Calculated properties

- SnZnS2 in R3m, +1.5% biaxial strain in the (0001) plane: r2SCAN+rVV10 relative change in the (0001) interplanar spacing -1.156 %
- B3PAsSb in P3m1, -2.25% biaxial strain in the (0001) plane: DFT (r2SCAN) relative change in the (0001) interplanar spacing 0.533 %
- InAl3As2Sb2 in R3m, -3% biaxial strain in the (0001) plane: hybrid DFT (HSE06) relative change in the (0001) interplanar spacing 1.647 %
- SnSi7 in P3m1, +2.4% biaxial strain in the (0001) plane: DFT (r2SCAN) relative change in the (0001) interplanar spacing -0.682 %
- NbMoSeTe3 in P3m1, -3% biaxial strain in the (0001) plane: r2SCAN+rVV10 relative change in the (0001) interplanar spacing 1.262 %
- In3Ga4P6As in R3m, -1.5% biaxial strain in the (0001) plane: hybrid DFT (HSE06) relative change in the (0001) interplanar spacing 0.751 %
- Ga7AlN5As3 in P3m1, -4.5% biaxial strain in the (0001) plane: DFT (PBEsol) relative change in the (0001) interplanar spacing 2.684 %
- Mg2SSe in R-3m, -1% biaxial strain in the (0001) plane: DFT (r2SCAN) relative change in the (0001) interplanar spacing 0.512 %
- AcHgO6I in P312, +1.5% biaxial strain in the (0001) plane: DFT (r2SCAN) relative change in the (0001) interplanar spacing -1.824 %
- ScAl5N6 in P3m1, -1.5% biaxial strain in the (0001) plane: DFT (r2SCAN) relative change in the (0001) interplanar spacing 0.936 %
- GaAlAs2 in P3m1, +0.5% biaxial strain in the (0001) plane: DFT (r2SCAN) relative change in the (0001) interplanar spacing -0.192 %
- BaPbBO3Br in P3, -2.4% biaxial strain in the (0001) plane: DFT (r2SCAN) relative change in the (0001) interplanar spacing 2.829 %
- YNbN2 in P6_3/mmc, +1.5% biaxial strain in the (0001) plane: DFT (r2SCAN) relative change in the (0001) interplanar spacing -0.698 %
- Ni3InSn2 in P6/mmm, +1.5% biaxial strain in the (0001) plane: DFT (r2SCAN) relative change in the (0001) interplanar spacing -0.838 %
- CsPbCO3F in P-6m2, +0.5% biaxial strain in the (0001) plane: hybrid DFT (HSE06) relative change in the (0001) interplanar spacing -0.357 %
- Zr2N2Te in P6_3/mmc, -2% biaxial strain in the (0001) plane: DFT (r2SCAN) relative change in the (0001) interplanar spacing 1.499 %